Calculated properties

CaMn2SbBi [P3m1, trigonal]; PET-OMat-S (machine-learned potential); lowest zone-center optical phonon frequency (negative if imaginary) 42.44 1/cm
ZnSiO3 [C2/m], +2% uniaxial strain along [010]; rigid-ion Morse (force field) (remark: doubtful: it relaxed to a cell whose proportions differ from the given one's by over 8%); lowest zone-center optical phonon frequency (negative if imaginary) 106.5 1/cm
CuInSe2 [P-4m2], at 1 GPa; PBEsol (remark: doubtful); lowest zone-center optical phonon frequency (negative if imaginary) 33.77 1/cm
NbP [I41md, tetragonal]; LDA; lowest zone-center optical phonon frequency (negative if imaginary) 188.3 1/cm